DFT results

At the DFT-r2SCAN level, lanthanum yttrium sulfide (space group #11) (temp. 300 K) shows a phonon thermal conductivity (κph) of 1.7 W m-1 K-1, a kL (no isotope scattering) of 1.7 W m-1 K-1, a lattice contribution to the thermal conductivity with 100 nm grains of 1.4 W m-1 K-1, a lattice thermal diffusivity of 1.1 mm²/s, a ρc_v of 1.61 MJ/(m³ K) and a heat-capacity-weighted phonon–phonon linewidth in per cent of frequency of 2.3.

At the DFT-r2SCAN level, LiGaSi (space group F-43m) (at 600 K) shows a phonon thermal conductivity (κph) of 4.8 W m-1 K-1, a kL (no isotope scattering) of 4.9 W m-1 K-1, a lattice contribution to the thermal conductivity with 100 nm grains of 3.4 W m-1 K-1, a lattice thermal diffusivity of 2.0 mm²/s, a ρc_v of 2.42 MJ/(m³ K) and a heat-capacity-weighted phonon–phonon linewidth in per cent of frequency of 3.5.

At the DFT-r2SCAN level, La3(BO3)S3 (space group P-1) (at 300 K) shows a lattice thermal conductivity along the a axis of 3.2 W m-1 K-1, a lattice contribution to the b-axis thermal conductivity of 2.4 W m-1 K-1 and a c-axis lattice thermal conductivity of 2.7 W m-1 K-1.

At the r2SCAN+U level, LaCoB3O7 (space group #67) (temp. 300 K) shows a phonon thermal conductivity (κph) of 9.8 W m-1 K-1, a kL (no isotope scattering) of 9.9 W m-1 K-1, a lattice contribution to the thermal conductivity with 100 nm grains of 6.5 W m-1 K-1, a lattice thermal diffusivity of 3.8 mm²/s, a ρc_v of 2.61 MJ/(m³ K) and a heat-capacity-weighted phonon–phonon linewidth in per cent of frequency of 1.2.

At the DFT-r2SCAN level, NASICON-type CdZr4(PO4)6 (temp. 300 K) shows a lattice thermal conductivity along the a axis of 1.5 W m-1 K-1, a lattice contribution to the b-axis thermal conductivity of 1.5 W m-1 K-1 and a c-axis lattice thermal conductivity of 1.1 W m-1 K-1.

According to DFT-r2SCAN, BaMn2AsP (space group #107) (temp. 300 K) has a phonon thermal conductivity (κph) of 4.5 W m-1 K-1, a kL (no isotope scattering) of 4.5 W m-1 K-1, a lattice contribution to the thermal conductivity with 100 nm grains of 3.2 W m-1 K-1, a lattice thermal diffusivity of 2.6 mm²/s, a ρc_v of 1.74 MJ/(m³ K) and a heat-capacity-weighted phonon–phonon linewidth in per cent of frequency of 1.1.

According to DFT-r2SCAN, Mg3CrN4 (space group #31) (temp. 600 K) has a phonon thermal conductivity (κph) of 12 W m-1 K-1, a kL (no isotope scattering) of 12 W m-1 K-1, a lattice contribution to the thermal conductivity with 100 nm grains of 8.1 W m-1 K-1, a lattice thermal diffusivity of 3.9 mm²/s, a ρc_v of 3.10 MJ/(m³ K) and a heat-capacity-weighted phonon–phonon linewidth in per cent of frequency of 1.9.

At the r2SCAN+U level, MgCoTeO6 (space group #163) (temp. 300 K) shows a phonon thermal conductivity (κph) of 8.0 W m-1 K-1, a kL (no isotope scattering) of 8.1 W m-1 K-1, a lattice contribution to the thermal conductivity with 100 nm grains of 5.4 W m-1 K-1, a lattice thermal diffusivity of 2.9 mm²/s, a ρc_v of 2.79 MJ/(m³ K) and a heat-capacity-weighted phonon–phonon linewidth in per cent of frequency of 1.6.

According to DFT-r2SCAN, Rb2Zn3O4 (space group #15) (temp. 300 K) has a phonon thermal conductivity (κph) of 2.5 W m-1 K-1, a kL (no isotope scattering) of 2.5 W m-1 K-1, a lattice contribution to the thermal conductivity with 100 nm grains of 1.9 W m-1 K-1, a lattice thermal diffusivity of 1.1 mm²/s, a ρc_v of 2.31 MJ/(m³ K) and a heat-capacity-weighted phonon–phonon linewidth in per cent of frequency of 2.6.

At the DFT-r2SCAN level, InGeNbO6 (space group P42nm) (at 600 K) shows a phonon thermal conductivity (κph) of 5.5 W m-1 K-1, a kL (no isotope scattering) of 5.5 W m-1 K-1, a lattice contribution to the thermal conductivity with 100 nm grains of 4.4 W m-1 K-1, a lattice thermal diffusivity of 1.6 mm²/s, a ρc_v of 3.38 MJ/(m³ K) and a heat-capacity-weighted phonon–phonon linewidth in per cent of frequency of 4.4.

At the DFT-r2SCAN level, CaZnF4 (space group I41/a) (at 300 K) shows a phonon thermal conductivity (κph) of 2.2 W m-1 K-1, a kL (no isotope scattering) of 2.2 W m-1 K-1, a lattice contribution to the thermal conductivity with 100 nm grains of 2.0 W m-1 K-1, a lattice thermal diffusivity of 0.76 mm²/s, a ρc_v of 2.83 MJ/(m³ K) and a heat-capacity-weighted phonon–phonon linewidth in per cent of frequency of 6.3.

At the DFT-r2SCAN level, TiSnO4 (space group Cm) (at 600 K) shows a lattice thermal conductivity along the a axis of 4.3 W m-1 K-1, a lattice contribution to the b-axis thermal conductivity of 5.1 W m-1 K-1 and a c-axis lattice thermal conductivity of 3.7 W m-1 K-1.